First-principles data

| formula | space group | system | functional | Ti–F nearest-neighbour bond length for charge +2 [Å] | Ti–F nearest-neighbour bond length for charge +1 [Å] | Ti–F nearest-neighbour bond length for charge 0 [Å] |
|---|---|---|---|---|---|---|
| CaF2 | Fm-3m | interstitial Ti | DD-RSH-CAM | 2.18 | 2.27 | 2.33 |